Computed values

[r2SCAN] NpNiTlS3 (space group #11): largest spin moment within a sphere = 3.19 μB
[r2SCAN] CuCo2V (space group #225): largest spin moment within a sphere = 1.54 μB
[r2SCAN] Os2NaCs3O8 (space group #164): largest spin moment within a sphere = 0.65 μB
[r2SCAN+U] KFe2Al3Si2O12H2 (space group #1): largest spin moment within a sphere = 3.47 μB
[r2SCAN] TiAl (titanium monoaluminide) (space group #51): largest spin moment within a sphere = 0.73 μB
[r2SCAN+rVV10] Zr2UNa2Se6 (space group #12): largest spin moment within a sphere = 2.40 μB
[r2SCAN] EuSb2O6 (space group #162): largest spin moment within a sphere = 6.63 μB
[r2SCAN+rVV10] NpPaK2S4 (space group #10): largest spin moment within a sphere = 3.73 μB
[r2SCAN] Co3Hf2Mg (space group #123): largest spin moment within a sphere = 1.42 μB
[r2SCAN] FeNi3Zn2 (space group P4/mmm): largest spin moment within a sphere = 3.09 μB
[r2SCAN+U+rVV10] MgV3I8 (space group C2/m): largest spin moment within a sphere = 2.70 μB
[r2SCAN] Sc2TiZn3 (space group P4/mmm): largest spin moment within a sphere = 0.81 μB
[r2SCAN+rVV10] VSe2 (vanadium(IV) selenide) (space group #42): largest spin moment within a sphere = 1.05 μB
[r2SCAN] V6NiIr5 (space group P2/m): largest spin moment within a sphere = 0.78 μB
[r2SCAN+U+rVV10] Mo2WBr12 (space group #162): largest spin moment within a sphere = 2.29 μB
[r2SCAN] Ga6Co4La (space group #187): largest spin moment within a sphere = 1.44 μB